r²SCAN+rVV10, against HSE06's band edges run on SiSe2 in P21/c, Cr on Si's site finished: EC − ED = 2.84 eV, acceptor ionisation energy (EA − EV) = 1.56 eV, distance of the deepest charge transition level from the closer band edge = 1.56 eV, defect emission peak energy = 1.29 eV, classical capture barrier = 1.05 eV
r²SCAN run on Ga3V12C8 in P63/mcm, no. 193 finished: volume per atom = 11 Å3/atom
r²SCAN+rVV10 run on TlSb15Br48 in Cm, no. 8, (001) slab finished: surface formation energy = 0.1 J m⁻²
r²SCAN run on La5Sn3C in P63/mcm, (10-12) surface finished: surface formation energy = 0.8 J m⁻²
r²SCAN+U run on V7NiBa24O40 in I-4m2, no. 119 finished: D_calc = 5.76 g/cm3
r²SCAN run on BiHg2Cs in Pnma, no. 62 finished: ΔEf = -0.3 eV/atom
r²SCAN run on anti-Th3P4-type Bi3La4, (211) slab (remark: on the first side of (211), nearest to La) finished: r2SCAN H2* dissociation barrier = 0.07 eV, EFS(H2 dissociation, adjacent fragments, r²SCAN) = -1.54 eV, TS energy for H2 bond scission calculated with the r2SCAN meta-GGA = -0.14 eV
r²SCAN run on ZrHf3N in Cm, no. 8 finished: bulk elastic modulus = 140 GPa
HSE run on CaIrO3-type aluminum(III) oxide in Cmcm, no. 63 finished: calculated VBM–CBM gap = 6.5 eV [observed: Al2O3 (sapphire, R-3c): band gap = 9.0 eV (300 K)]
HSE run on monoclinic lanthanum orthotantalate finished: calculated VBM–CBM gap = 5.1 eV
DD-RSH-CAM with spin-orbit coupling run on Cd2MgTe3 in Cc, no. 9 finished: calculated VBM–CBM gap = 2.3 eV
optB86b-vdW run on Sb2S in Pmmn, no. 59 finished: D_calc = 4.84 g/cm3, decomposition energy ΔEd (compound minus competing phases) = 156 meV/atom, density of states at the Fermi level = 0.05 per eV per atom
r²SCAN run on Ho5S7 in C2/m, no. 12 finished: bulk elastic modulus = 86 GPa
r²SCAN run on silver antimony diselenide in R-3m, no. 166 finished: volume per atom = 24 Å3/atom
r²SCAN run on Ni2As in Cmc21, no. 36 finished: net magnetic moment μ = 0.0 μB/atom
r²SCAN run on DyScSb in P4/nmm finished: D_calc = 7.14 g/cm3, decomposition energy ΔEd (compound minus competing phases) = -64 meV/atom, density of states at the Fermi level = 0.63 per eV per atom
PBE0 run on Cu4Al7SbO16 in P2/m finished: ΔEf = -2.2 eV/atom
r²SCAN run on Y4TeS2 in R-3m (remark: the magnetic order is undecided) finished: net magnetic moment μ = 0.0 μB/atom
r²SCAN run on K2ZnTe2 in Ibam finished: ΔEf = -1.1 eV/atom
r²SCAN+rVV10, against HSE06's band edges run on SnSCNF in Pnma, no. 62, K at an interstitial site finished: EC − ED = 0.93 eV, distance of the deepest charge transition level from the closer band edge = 0.93 eV
r²SCANh run on La17LuBi6O36 in P1 finished: volume per atom = 18 Å3/atom
a fit to the RPA's screening (on r²SCAN's bands) run on potassium dithionate in P321, no. 150 finished: range-separation parameter of the model dielectric function = 1.35 Å⁻¹
r²SCAN+rVV10 run on CsTmCdTe3 in Cmcm finished: ΔEf = -1.3 eV/atom
r²SCAN run on ZrLu2O5 in C2/c, no. 15, (10-1) slab (remark: may be polar) finished: surface formation energy = 1.9 J m⁻²